Within PBE0-D3(BJ)//ωB97X-D3(BJ), the reactant complex of the gas-phase abstraction Al(N(CH3)2)3 + NH2 → Al(CH3NCH2)(N(CH3)2)2 + NH3 (doublet) (remark: not checked against measurements) is found to have an enthalpy relative to the separated reactants at 298 K of -188.8 kJ mol⁻¹.

A surface Ga atom (bonded to 2 As, and to O of the adsorbate; 0.5 Å below the adsorbate-free surface's top heavy atom) beside reacted H2O2 (split into H2O (on Ga) and O (on As and Ga)) on bare GaAs(110) surface (surface coverage 0.74 nm⁻²) was studied in r2SCAN ΔSCF on r2SCAN+rVV10 geometries (remark: its lab check passed, but had no case like this; other products may be lower), where its Ga 2p3/2 core-level shift with respect to the substrate line equals 0.49 eV, its initial-state contribution to the substrate-referenced gallium 2p3/2 binding-energy shift equals 0.05 eV and its final-state relaxation term in BE(Ga 2p3/2) − BE(substrate Ga 2p3/2) equals 0.44 eV.

phosphorus ingress at the (10-10) face of ruthenium (θ = 1.4 P atoms nm⁻², penetration from the preferred surface site to the preferred site 2.15–4.3 Å deep) was studied in rev-vdW-DF2 + harmonic transition-state theory (remark: not checked against measurements; the saddle leads to a state with a displaced host atom), where its rate constant at 200 °C expressed as log₁₀(k/s⁻¹) equals -47.8, its rate constant at 300 °C expressed as log₁₀(k/s⁻¹) equals -37.2 and its rate constant at 400 °C expressed as log₁₀(k/s⁻¹) equals -29.8.

Within DD-r2SCAN, interstitial O next to interstitial O in InGaZnO4 (space group P2/m) (with its cations ordered, net spin 1 μB at charge -1 and 0 μB at charge -2) (remark: one charge is never the lowest (negative U); the pair isn't bound at some charges; such values missed their lab check) is found to have a Franck–Condon relaxation energy in charge state -1 after a vertical transition from charge state -2 of 1.22 eV, a Huang–Rhys factor for lattice relaxation after the charge-state change -2 → -1, evaluated in charge state -1 of 35, an accepting-mode phonon energy ħΩ for charge state -1, along the -1/-2 configuration coordinate of 31 meV, a Franck–Condon relaxation energy in charge state -2 after a vertical transition from charge state -1 of 1.42 eV, a Huang–Rhys factor for lattice relaxation after the charge-state change -1 → -2, evaluated in charge state -2 of 38 and an accepting-mode phonon energy ħΩ for charge state -2, along the -1/-2 configuration coordinate of 34 meV.

Within r2SCAN ΔSCF on r2SCAN+rVV10 geometries, a Si atom (bonded to 3 O and C, and to O of the surface) of intact adsorbed Si(nPr)(OMe)3 on hydroxylated monoclinic ZrO2(-111) surface (4.5 bridging OH/nm²) (surface coverage 0.75 nm⁻²) (remark: not checked against measurements; a bond of the surface opens) is found to have a core-level Si 2p3/2 binding-energy shift (relative to Si bonded to 3 O and C in gaseous Si(nPr)(OMe)3) of 0.13 eV, an initial-state part of the Si 2p3/2 shift (relative to Si bonded to 3 O and C in gaseous Si(nPr)(OMe)3) of 1.59 eV and a final-state (screening) part of the Si 2p3/2 shift (relative to Si bonded to 3 O and C in gaseous Si(nPr)(OMe)3) of -1.46 eV.

Nb_Si in 4H-CSi (most stable geometry for each charge state) was studied in DD-r2SCAN (remark: not checked against measurements), where its P_min (q = 0), lowest principal value of the elastic dipole tensor Pij (P > 0 for expansion) equals 7.3 eV, its intermediate eigenvalue of the elastic dipole tensor in charge state 0 (positive for lattice expansion) equals 13.6 eV and its maximum eigenvalue of the elastic dipole tensor Pij for q = 0 (positive = expansive) equals 17.2 eV.

An O atom (bonded to 1 In, 1 Ga and 1 Zn; 2.56 Å from the defect) at an O vacancy holding two H (charge 0; as two H on metals; the missing O was bonded to 2 In and 1 Ga; nearest metals Ga at 1.8 Å, In at 2.1 Å, In at 2.5 Å, Ga at 3.0 Å and Zn at 3.0 Å) in amorphous indium gallium zinc oxide with an atomic ratio of In:Ga:Zn = 2:3:1 was studied in LAK on r2SCAN geometries (remark: such values missed their lab check; a learned potential made the glass), where its NQCC C_Q for ¹⁷O equals 5.12 MHz.

Hf0.5Zr0.5O2 (polar orthorhombic Pca2₁) doped with Mg on 3.12% of the cation sublattice and charge-balanced by vacancies on 1.56% of O sites (epitaxial constraint: polar phase (001), biaxial strain +1%, orientation of lowest energy for this phase, 1 SQS, Zr16Hf15MgO63) was studied in DFT-PBEsol (remark: not checked against measurements), where its relative energy (polar Pca2_1 film = 0) equals -5.3 meV per formula unit.

Within PBE0-D3(BJ)/SMD//B3LYP-D4, the aqueous reaction of H3PO4 with SiF3–NHSiH3 (a molecular model of silicon nitride) to cleave the Si–N linkage (with 1 additional explicit H₂O, etchant 1 mol/L, alternative associative mechanism, not the lowest-barrier path found) (remark: this method missed its lab check; ωB97M-V's Si-N barriers are far below those from measured etch rates) is found to have a largest free energy barrier at 25 °C measured from the reactants or any preceding minimum of 45.6 kJ mol⁻¹.

Within harmonic transition-state theory on optB88-vdW//rev-vdW-DF2, the reaction CH3* → CH2* + H* on Si-terminated tetragonal WSi2(112) precovered with 4.8 CH3 per nm² (1.24 nm² cell) (remark: the same calculation in rev-vdW-DF2 missed its lab check on clean surfaces' barriers; the surface itself rearranges) is found to have a log10 k_fwd (s⁻¹) at 200 °C of 8.1, a log10 k_fwd (s⁻¹) at 300 °C of 8.9, a log10 k_fwd (s⁻¹) at 400 °C of 9.5 and a log10 kb (s⁻¹ per site, unit coverages) at 300 °C of 6.1.

Within r2SCAN+rVV10, a C atom (bonded to H and 2 C, and to Ir of the surface; C-C 1.48 to 1.51 Å, C-surface Ir 2.10 Å; one of 3 alike) of intact adsorbed RuCp2 on clean Ir(111) (surface coverage 0.98 nm⁻²) (remark: partly dissociated, with a bond stretched by over 18%; at best metastable, as a reacted form is lower) is found to have an interatomic distance between bonded C and H atoms of 1.09 Å and a height relative to the topmost heavy atom of the surface before adsorption of 2.1 Å.

Within RPBE//rev-vdW-DF2, CH3 on Si-terminated tetragonal MoSi2(112) with 16.9 preadsorbed F atoms per nm² (in-plane cell area 1.24 nm²) (remark: the same calculation in rev-vdW-DF2 missed its lab check on clean surfaces; the surface itself rearranges; the layer rearranges into a higher form than its reference, and a lower one may exist; the layer has a lower arrangement that the search missed; may include a further rebuilding of the surface) is found to have an adsorption energy (negative values indicate binding) of -1.06 eV and an adsorption energy penalty vs. the clean surface (positive = weaker binding) of 1.43 eV.

Within DFT-HSE06, the (Zr_Hf–Lu_Hf) defect complex in monoclinic HfO2 (charge 0, spin 1/2, about C1 symmetry, nucleus: Zr with 7 O at 2.01 to 2.27 Å, part of the defect, 3.8 Å from the atom with the most spin) is found to have a quadrupolar coupling constant of ⁹¹Zr of -24.5 MHz, an EFG asymmetry (Vxx − Vyy)/Vzz of 0.22, a ∫(ρ↑ − ρ↓) dV over the atom's Voronoi cell of -0.001 electrons and a d contribution to the site's PAW-sphere spin magnetisation of -0.001 electrons.

Si–O bond cleavage in Si(OH)F2-OSiH3 (a cluster model of SiO2) by H3PO4 in aqueous solution (associative attack at 1 molar etchant, with 2 more water molecules included explicitly) was studied in ωB97M-V/SMD//B3LYP-D4 (remark: this method missed its lab check), where its ΔEel(separated reactants → product complex) equals -26.5 kJ mol⁻¹.

Within DFT-r2SCAN, H_i in theta-Al2O3 (space group C2/m, #12) (spin state with total moment 0 μB for defect charge +1 and 1 μB for defect charge 0) (remark: one charge is never the lowest (negative U); such energies were too low in their lab check) is found to have a vertical electron photoionization energy of the defect in charge state 0 of 5.14 eV and a vertical emission energy for radiative hole capture at charge state 0 of 0.43 eV.

2-atom Mn cluster on α-SiO2(101) (cristobalite) with a surface F density of 4.9 nm⁻² (lowest total energy among the structures sampled, no cluster-surface reaction) was studied in rev-vdW-DF2 (remark: the same calculation in r2SCAN+rVV10 missed its lab check; rests on an intact structure that is metastable against reacting with the surface), where its energy per atom to break the cluster up completely into isolated adatoms on the surface equals 0.50 eV, its energy required to detach a single atom from the cluster onto the bare surface as an isolated adatom equals 1.01 eV and its per-atom atomization energy of the supported cluster, to free atoms and the bare surface equals 0.64 eV.

Within rev-vdW-DF2, solid Pb(C12H28NP2Se2)2 (C12H28NP2Se2 has SMILES CC(C)P(=[Se])(N=P([Se-])(C(C)C)C(C)C)C(C)C) (molecular solid crystallizing in C2/c, primitive cell containing 4 formula units) is found to have an average Pb–Se bond length of 2.976 Å, a shortest intermolecular d(H···H) of 2.22 Å, an intermolecular d_min(C···H) of 2.82 Å, a shortest intermolecular d(C···C) of 3.46 Å and an intermolecular d_min(Pb···Se) of 3.46 Å.

Interstitial Na at the threading edge (a-type) dislocation in gallium nitride GaN (space group P63mc, #186) (Burgers vector 1/3⟨11-20⟩, line along [0001], glide plane (1-100), core structure: 5/7 ring, one defect per 10.4 Å of line) was studied in DFT-r2SCAN (remark: not checked against measurements), where its Fermi level above the bulk VBM at which the defect at the core changes between charge states +1 and 0 equals 1.28 eV and its Fermi level above the bulk VBM at which the defect at the core changes between charge states 0 and -1 equals 1.83 eV.

Within DFT-HSE06, Na on Al's site in InAlP2 (space group P-4m2) (with the pure elements as reservoirs) (remark: not checked against measurements) is found to have a defect formation energy of the -2 charge state for EF at the valence band edge of 4.83 eV.

A Zn atom (bonded to 4 O; 3.80 Å from the defect) at interstitial H (charge -1; as H on metal; nearest metals Zn at 1.6 Å, Zn at 1.7 Å, In at 2.9 Å, In at 3.3 Å and Zn at 3.6 Å) in amorphous In-Zn-O with In:Zn = 2:1 was studied in DFT-r2SCAN (remark: not checked against measurements; a learned potential made the glass; usually not the lowest form at this charge; includes a lasting rearrangement of the glass; without the cell's charged background, about 0.2 eV higher per unit of positive charge; with the core hole its sign may differ), where its Zn 1s binding energy shift without final-state effects, relative to the Zn average in the defect-free film equals 0.00 eV and its initial-state chemical shift of the Zn 1s XPS binding energy from the same atom's defect-free value equals -0.09 eV.

H_i in wurtzite BeO (space group P63mc, #186) (M_tot = 0 μ_B at q = +1, M_tot = 1 μ_B at q = 0, metastable state at q = +1) was studied in DFT-r2SCAN (remark: one charge is never the lowest (negative U)), where its mass-weighted lattice relaxation ΔQ between the +1 and 0 charge states equals 1.62 amu^½ Å and its maximum ionic displacement between the +1 and 0 charge states equals 0.90 Å.

C on P's site next to P on In's site in zinc-blende InP (space group F-43m) (charge -1, atom: C with 1 P at 1.73 Å and 3 In at 2.32 Å, part of the defect) was studied in HSE06 ΔSCF on r2SCAN geometries (remark: such values missed their lab check; one k-point can split like atoms by about 0.3 eV), where its ΔEB(C 1s) relative to C_P (q = -1) equals 0.40 eV.

An In atom (bonded to 6 O; 2.65 Å from the defect) at interstitial H (charge -1; as H on metal; nearest metals In at 1.9 Å, In at 2.0 Å, In at 2.6 Å, In at 3.2 Å and In at 3.5 Å) in amorphous In-Zn-O with In:Zn = 1:1 was studied in LAK on r2SCAN geometries (remark: such values missed their lab check, which had only other elements; a learned potential made the glass; usually not the lowest form at this charge), where its indium-115 quadrupolar coupling C_Q equals -90 MHz.

V_Al in rhombohedral AlLaO3 (spin state with total moment 0 μB for defect charge -1 and 1 μB for defect charge -2) was studied in DD-r2SCAN (remark: one charge is never the lowest (negative U); one vibration describes it poorly; from an extrapolated curve; such values missed their lab check), where its Huang–Rhys factor for lattice relaxation after the charge-state change -2 → -1, evaluated in charge state -1 equals 25 and its Huang–Rhys factor for lattice relaxation after the charge-state change -1 → -2, evaluated in charge state -2 equals 120.